Computed values

Crystal  Symmetry  Case  Method  Remark  Formation energy [eV]
HgSnCO  R3m  neutral Hg vacancy, 64-atom cell, from the pure elements  DFT (PBEsol)  doubtful: it includes the strain energy of another functional's geometry  3.47